Simulation summary

Task: estimate the r2SCAN ΔSCF on r2SCAN+rVV10 geometries result for a C atom (in C5H8N2; bonded to 2 N, and to O of the surface) of reacted 1,3-dimethylimidazol-2-ylidene (turned into C5H8N2O (with O from the slab, with no bond to the surface)) on bare, unpassivated (111) Cu₂O (coverage = 0.81/nm2) (remark: its lab check passed, but had no case like this; another termination may be more stable; the surface is metastable, as it has a lower form; includes a rearrangement of the slab; other products may be lower; less sure, as electrons probably drifted into a level that the hole pulls down).
Answer: C 1s core ionization energy (relative to the vacuum level of the surface with no adsorbate, calibrated using one experimental peak) 293.64 eV

Task: estimate the r2SCAN+rVV10 result for an Al atom (bonded to O and 2 C, and to O of the surface) of intact adsorbed AlMe2(OiPr) on clean (1̄11)-oriented monoclinic ZrO₂ surface (coverage = 0.75/nm2).
Answer: length of the Al–O bond 1.83 Å, shortest Al–C bond length 1.97 Å, distance from Al to its farthest bonded C neighbor 1.98 Å, r(Al_ads–O_surf) 1.81 Å and height along the surface normal, measured from the adsorbate-free slab's topmost heavy atom 1.3 Å

Q: What does ωB97M-V/SMD//B3LYP-D4 with no outer waters give for [Cu(C₆H₁₅NO₃)(H₂O)]²⁺(aq) (trigonal bipyramidal, doublet, ligand bound by 3 alcohol OH and 1 amine N, protonated at coordinated alcohol O ×3; ligand, in any protonation state: triethanolamine) (remark: a structure keeps a stray imaginary mode)?
A: The Wiberg bond index between Cu and the amine N of the ligand is 0.31, the lowest Wiberg bond order from Cu to the ligand's alcohol OH is 0.12, the highest Wiberg bond order from Cu to the ligand's alcohol OH is 0.14 and the Cu–O(water) Wiberg bond order is 0.18.

Task: estimate the harmonic transition-state theory on optB88-vdW//rev-vdW-DF2 result for the reaction Ni(tmeda)Cl2* → Ni(CH3N(CH2)CH2CH2N(CH3)CH3)Cl2* + H* on Ni/Si-terminated NiSi(111) precovered with 2.6 H per nm² (1.54 nm² cell, tmeda: tetramethylethylenediamine) (remark: the same calculation in rev-vdW-DF2 missed its lab check on clean surfaces' barriers; only an estimate, as no saddle converged; may be too fast, as any rise to the separated fragments isn't counted).
Answer: log10(reaction probability per collision from the gas) at 300 °C, site blocking by the layer ignored -6.7

Q: What does r2SCAN+rVV10//rev-vdW-DF2 give for the dissociation of adsorbed SiH₃CH₃ into adsorbed CH₃ and SiH₃ on the Co/Si-terminated CoSi(100) surface bearing 8.5 Cl atoms per nm² (lateral cell area: 1.17 nm²) (remark: the same calculation in rev-vdW-DF2 missed its lab check on clean surfaces' barriers; the surface itself rearranges; the saddle has no imaginary mode on a rigid slab; the layer rearranges into a higher form than its reference, and a lower one may exist; the slab's lower magnetic state isn't used)?
A: The forward barrier Ea,fwd, referenced to the adsorbed reactant is 2.65 eV and the reverse barrier height, Eb,rev, from products at infinite separation on the surface is 1.44 eV.

Task: estimate the r2SCAN+rVV10 result for an orthorhombic (Pca2_1) Hf₀.₅Zr₀.₅O₂(001) ferroelectric capacitor with Ti-terminated TiN(111) electrodes at zero bias (8 cation planes thick, ordered alloy, rock-salt TiN strained to fit the film, abrupt single-domain model, polarization counted from cubic fluorite, with Ta in place of the metal of the electrode's first plane at its top interface, polarized away from the top interface, planes counted from the interface that the polarization points away from) (remark: not checked against measurements; the film became distorted at an interface).
Answer: layer-projected DOS at the Fermi energy, cation layer 1 0.15 per eV per cation, layer-projected DOS at the Fermi energy, cation layer 2 0.012 per eV per cation, layer-projected DOS at the Fermi energy, cation layer 3 0.00088 per eV per cation, layer-projected DOS at the Fermi energy, cation layer 4 0.00024 per eV per cation, layer-projected DOS at the Fermi energy, cation layer 5 0.0012 per eV per cation and layer-projected DOS at the Fermi energy, cation layer 6 0.015 per eV per cation

Q: What does HSE06 give for an In_Sn center in tetragonal rutile SnO₂ (net spin moment: 2 μB for charge +1, 1 μB for charge 0) (remark: such values missed their lab check)?
A: The effective phonon energy ħΩ in charge state +1, along the +1/0 configuration coordinate is 24 meV, the energy released on relaxing charge state 0 from the equilibrium geometry of charge state +1 to its own is 1.29 eV, the Huang–Rhys factor on the q = 0 potential energy surface, starting from the q = +1 structure is 39, the effective phonon energy ħΩ in charge state 0, along the +1/0 configuration coordinate is 29 meV and the luminescence band width at 0 K for capture of an electron by the defect with charge +1 is 0.51 eV.

Task: estimate the ωB97M-V/SMD//B3LYP-D4 result for the aqueous cleavage of the Si-O bond of Si(OH)2-O in the ring Si(OH)2O(SiH2O)4 (a cluster model of SiO2) by HO2⁻ (keeping its O-O bond) (3 extra explicit H2O, [etchant] = 1 M, associative pathway) (remark: this method missed its lab check).
Answer: relative Gibbs energy of the pre-reactive complex (25 °C, separated reactants as zero) -20.7 kJ/mol, Gibbs energy of activation Δ‡G for TS1 measured from the isolated reactants (formation of the Si-O bond, 25 °C) 19.4 kJ/mol, Gibbs free energy of the intermediate (adduct) relative to the separated reactants at 25 °C -12.1 kJ/mol, ΔG‡(TS2) with respect to the separated reactants for Si–O bond scission at 25 °C 34.4 kJ/mol and Gibbs energy ΔG of the post-reactive complex relative to the reactants at infinite separation (25 °C) 0.3 kJ/mol

Q: What does DD-PBE0 on HSE06 geometries give for a Pt_C center in diamond (C) (charge +1, spin 1/2, about C3v symmetry, nucleus: C with 3 C at 1.50 Å and 1 Pt at 1.86 Å, with the most spin)?
A: The ¹³C Fermi contact term a is 51.1 MHz, the ¹³C anisotropic hyperfine parameter b (A∥ = a + 2b) is 44.6 MHz and the site spin magnetisation (Voronoi-cell integration) is 0.347 electrons.

Task: estimate the r2SCAN result for an O atom (bonded to 2 In and 2 Zn; 3.76 Å from the defect) at interstitial H (charge -1; as a hydroxyl; nearest metals Zn at 2.3 Å, Zn at 2.4 Å, In at 2.5 Å, Zn at 2.7 Å and Ga at 2.8 Å) in amorphous oxide with a metal composition of In:Ga:Zn = 5:1:3 (remark: not checked against measurements; a learned potential made the glass; the structure isn't a minimum in HSE06; it may ionize in a larger cell; metals trap two of the electrons, and in HSE06 such forms are almost never as stable as charge +1; includes a lasting rearrangement of the glass; without the cell's charged background, about 0.2 eV higher per unit of positive charge; with the core hole its sign may differ).
Answer: initial-state O 1s core-level shift (CLS) from the mean O binding energy in the defect-free film -0.06 eV and initial-state O 1s core-level binding energy shift relative to the same atom in the defect-free structure -0.30 eV

Task: estimate the rev-vdW-DF2//r2SCAN+rVV10 result for the reaction O-H* + AlHMe2 → O-AlMe2* + H2 (first ligand exchange) on hydroxylated α-Al₂O₃(0001) surface bearing 15.3 bridging OH per nm² (lateral cell size 1.37 nm²) (remark: r2SCAN+rVV10 missed its lab check on barriers; a higher saddle may lie on the way; other bonds change too).
Answer: E(TS) − E(adsorbed reactants) 0.39 eV, energy of the activated complex with the isolated reactants taken as zero -1.32 eV and activation barrier for the reverse reaction, starting from the adsorbed products 0.70 eV

Q: What does rev-vdW-DF2 give for the van der Waals bilayer of monolayer GaSe-type AlTe on polar monolayer α-In₂Se₃-type In₂S₃ (polar layer's dipole facing GaSe-type AlTe, which lies on its fourfold side, 1×1 on 1×1 cells, polar layer strained) (remark: not checked against measurements; sensitive to the choice of valence shells)?
A: The interlayer E_bind is 16.67 meV Å⁻² and the spacing of the atomic planes bounding the van der Waals gap is 3.060 Å.

Q: What does r2SCAN give for Sbᵢ migration in cubic Y₂O₃ (path: the lowest for long-range travel, charge -1) (remark: a rival form or path lies close; not checked against measurements)?
A: The volume of migration, defined as +∂Em/∂p is -1.9 Å3, the minimum ∂Em/∂ε_biax over orientations, (001) plane, tensile strain positive is -128 meV/%, the highest slope of migration energy vs. tensile biaxial strain in the (001) plane among hop orientations is 212 meV/%, the lower limit over orientations of the slope of hopping barrier versus tensile strain, uniaxial loading along [110] is -136 meV/% and the largest (most positive) strain coefficient of the migration energy among orientations, under uniaxial tension along [110] is 172 meV/%.

Q: What does HISS give for O vacancy near the amorphous La₂O₃/amorphous HfO₂ interface (5.8 Å inside amorphous La₂O₃ from interface 2, site with 4 bonds to La, EF set at EV of amorphous La₂O₃, exchange with O₂ molecules) (remark: one site in one model; includes a wider rearrangement of the stack; not converged with the cell's size; not checked against measurements)?
A: The ΔHf (q = 0) is 6.38 eV.

Task: estimate the RPBE//r2SCAN+rVV10 result for the reaction Al* + 3 F* + SiI4(g) → Al vacancy + AlF2I(g) + SiFI3(g) at a top Al atom (originally bonded to 5 F) on (112̄0)-oriented α-AlF₃ (A = 1.39 nm² per surface cell) (remark: r2SCAN+rVV10 missed its lab check on which materials etch).
Answer: net reaction energy per atom removed 2.03 eV

Q: What does G0W0@ωB97X-D3(BJ)//ωB97X-D3(BJ) give for gaseous BMe2(hfac) (name: (hexafluoroacetylacetonato)dimethylborane)?
A: The binding energy of occupied level 7, counted from the highest, with levels of like energy grouped is 14.2 eV, the binding energy of occupied level 8, counted from the highest, with levels of like energy grouped is 14.4 eV, the binding energy of occupied level 9, counted from the highest, with levels of like energy grouped is 15.0 eV, the binding energy of occupied level 10, counted from the highest, with levels of like energy grouped is 15.6 eV, the binding energy of occupied level 11, counted from the highest, with levels of like energy grouped is 16.0 eV and the binding energy of occupied level 12, counted from the highest, with levels of like energy grouped is 16.5 eV.

Task: estimate the r2SCAN result for a recoiling Te atom in Sb2Te3 (tetradymite structure, bonded to 3 Sb, 140-atom cell at 0 K, at r2SCAN+rVV10's lattice, kicked along [0.09 0.91 -1 0.08], 16° from pointing at a bonded neighbour, on a line that passes 0.8 Å from the Sb atom 2.9 Å ahead, one trajectory after a recoil of 17.2 eV) (remark: not checked against measurements).
Answer: trajectory maximum of E_pot − E_pot(perfect crystal) 10.39 eV

Task: estimate the r2SCAN result for an O atom (bonded to 3 Ga; 2.91 Å from the defect) at an O vacancy holding one H (charge +1; as H on metal; the missing O was bonded to 3 Ga; nearest metals Ga at 2.0 Å, Ga at 2.0 Å, Ga at 2.2 Å, Ga at 3.1 Å and Ga at 3.3 Å) in Ga₂O₃ with an amorphous structure (remark: not checked against measurements; a learned potential made the glass; without the cell's charged background, about 0.2 eV higher per unit of positive charge; with the core hole its sign may differ).
Answer: initial-state O 1s core-level shift (CLS) from the mean O binding energy in the defect-free film 0.68 eV and initial-state O 1s core-level binding energy shift relative to the same atom in the defect-free structure 0.03 eV

Task: estimate the PBEsol on r2SCAN geometries result for Ta in solid solution in Ru₂Al₃ in I4/mmm, no. 139 (chemical potentials bounded by the elemental phases or spontaneous vacancy formation, competing compounds not considered) (remark: the same calculation in r2SCAN missed its lab check; this route is in doubt).
Answer: Ru-rich equilibrium activation enthalpy of diffusion via V_Ru, with its most stable site as the zero of energy 8.53 eV, activation energy for Al-vacancy-mediated diffusion at equilibrium under Ru-rich conditions, referenced to the most stable site 3.37 eV, activation energy for Ru-vacancy-mediated diffusion at equilibrium under Al-rich conditions, referenced to the most stable site 4.05 eV and Al-rich equilibrium activation enthalpy of diffusion via V_Al, with its most stable site as the zero of energy 4.49 eV

Q: What does r2SCAN ΔSCF on r2SCAN+rVV10 geometries give for a Ga atom (bonded to 3 N, and to O of the surface) of intact adsorbed Ga(NMe2)3 on amorphous InGaZnO4 with 6.9 OH per nm² (coverage 0.86 per nm²) (remark: its lab check passed, but had no case like this; one small patch, and a learned potential made the glass; the surface is metastable, as it has a lower form; its calibration, in a metal, may not carry over; a bond of the surface opens)?
A: The Ga 2p3/2 core ionization energy (relative to the vacuum level of the surface with no adsorbate, calibrated using one experimental peak) is 1121.98 eV.

Task: estimate the PBEsol ΔSCF on r2SCAN geometries result for La on Hf's site next to S on O's site in monoclinic HfO2 in P21/c (charge -1, on the O site with 3 Hf at 2.04 to 2.14 Å, atom: O with 2 Hf at 1.97 to 2.09 Å and 1 La at 2.25 Å, 2.2 Å from the defect) (remark: such values missed their lab check).
Answer: O 1s core-level shift relative to the same site in the perfect crystal -0.52 eV and ΔEB(O 1s) relative to the perfect-crystal O site average -0.76 eV

Task: estimate the r2SCAN result for an O atom (bonded to 2 In and 1 Ga at 1.87 to 2.29 Å) in amorphous In-Ga-O with In:Ga = 2:1 (defect-free, melt-quenched sample 8) (remark: such values missed their lab check; a learned potential made the glass).
Answer: ¹⁷O NMR quadrupolar coupling parameter C_Q 4.40 MHz and quadrupolar asymmetry parameter ηQ 0.63

Q: What does ωB97M-V/C-PCM//B3LYP-D4 give for the aqueous cleavage of the Si-N bond of Si(NH2)2(OH)-NHSiH3 (a cluster model of silicon nitride) by F⁻ (1 further explicit water, etchant at 1 mol/L, associative path) (remark: this method missed its lab check; the change with temperature is unreliable; with so few waters the barrier may be far off; ωB97M-V's Si-N barriers are far below those from measured etch rates)?
A: The log10(k_Eyring/s⁻¹) per bond at 80 °C with 1 mol/L etchant is 3.2.

Q: What does PBE0-D3(BJ)//ωB97X-D3(BJ) (ωB97X-V for some structures) give for the pre-reactive complex for the silylation reaction ReCl₅ + SiH₄ → Re(SiH₃)Cl₄ + HCl in the gas phase (on the triplet surface) (remark: not checked against measurements; strong spin-orbit coupling is left out)?
A: The enthalpy minus the summed enthalpies of the isolated reactants, all at 298 K is -4.8 kJ/mol.

Task: estimate the HSE06+D3(BJ)//r2SCAN+rVV10 result for a 4-atom Al cluster on monolayer MoSe2 (unreacted with the surface) (remark: the same calculation in r2SCAN+rVV10 missed its lab check).
Answer: E(heaped or upright) − E(flat-lying) 0.74 eV

Q: What does RPBE ΔSCF on r2SCAN+rVV10 geometries give for a C atom (bonded to 2 H and 2 C; one of 5 alike) of intact adsorbed (1,5-cyclooctadiene)(ethylcyclopentadienyl)iridium on bare Ir(111) surface (coverage = 0.63/nm2) (remark: not checked against measurements; partly dissociated, with a bond stretched by over 18%)?
A: The core-level C 1s binding-energy shift (relative to C bonded to 2 H and 2 C in gaseous Ir(EtCp)(cod), a mean over 5 such atoms, after adding the adsorbate-free surface's work function) is -0.48 eV.

Q: What does G0W0@ωB97X-D3(BJ)//ωB97X-D3(BJ) give for gaseous AlMe(dmae) (name: (2-dimethylaminoethoxo)(methyl)aluminium) (remark: not checked against measurements)?
A: The binding energy of occupied level 1, counted from the highest, with levels of like energy grouped is 6.3 eV, the binding energy of occupied level 2, counted from the highest, with levels of like energy grouped is 9.4 eV, the binding energy of occupied level 3, counted from the highest, with levels of like energy grouped is 9.7 eV, the binding energy of occupied level 4, counted from the highest, with levels of like energy grouped is 10.1 eV, the binding energy of occupied level 5, counted from the highest, with levels of like energy grouped is 10.4 eV and the binding energy of occupied level 6, counted from the highest, with levels of like energy grouped is 10.6 eV.

Q: What does r2SCAN ΔSCF on r2SCAN+rVV10 geometries give for a surface Ti atom (bonded to 5 N, and to Cl of the adsorbate; 0.1 Å below the adsorbate-free surface's top heavy atom; one of 3 alike) beside reacted PCl3 (split into Cl2P (on Ti) and Cl (on Ti)) on bare, unpassivated (100) TiN (coverage = 0.86/nm2) (remark: its lab check passed, but had no case like this; other products may be lower)?
A: The Ti 2p3/2 CLS relative to the substrate component is 0.22 eV, the initial-state term of ΔEB(Ti 2p3/2) relative to the substrate line is 0.32 eV and the final-state relaxation term in BE(Ti 2p3/2) − BE(substrate Ti 2p3/2) is -0.10 eV.

Q: What does r2SCAN+rVV10 give for the band of the Si-O stretch of OH bonded to Si (mixed with the bend of OH bonded to Si; the lower in wavenumber of 2 such; one mode per cell) at the reacting site after the step O-H* + Si(nPr)Cl3 → O-Si(nPr)Cl2* + HCl on a-SiO₂ (4.1 OH/nm²) (A_cell = 1.5 nm²) (remark: such values missed their lab check in r2SCAN+rVV10; one small patch, and a learned potential made the glass; the product may have lower forms)?
A: The harmonic normal-mode frequency is 905 cm-1.

Q: What does PBEsol give for diffusion of the interstitial O in bulk IrAl (remark: the same calculation in r2SCAN missed its lab check)?
A: The activation energy for migration is 0.29 eV.

Task: estimate the r2SCAN result for an O atom (bonded to 4 In; 3.22 Å from the defect) at an O vacancy holding two H (charge +2; as one H on metal and a hydroxyl; the missing O was bonded to 2 In and 1 Zn; nearest metals Zn at 1.8 Å, In at 2.2 Å, In at 2.5 Å, In at 3.4 Å and In at 3.4 Å) in amorphous In-Zn-O with In:Zn = 5:1 (remark: such values missed their lab check; a learned potential made the glass).
Answer: ¹⁷O NMR quadrupolar coupling parameter C_Q 1.66 MHz and quadrupolar asymmetry parameter ηQ 0.67

Q: What does r2SCAN molecular dynamics give for a primary Mo recoil in MoS₂ (2H polytype (6 S neighbours), 150-atom box at 0 K on the r2SCAN+rVV10 lattice, knock-on velocity parallel to [0.69 0.31 -1 -0.51], 31° from head-on at a bonded neighbour, clearing the S atom 2.1 Å ahead by 1.2 Å, single 24.8 eV knock-on run)?
A: The final N_vac(Mo) is 1, the final N_vac(S) is 0.00, the final N_int + N_off-site + N_antisite is 1, the number of replacement atoms (excluding antisites) is 0.00 and the final displacement of the primary knock-on atom is 3.0 Å.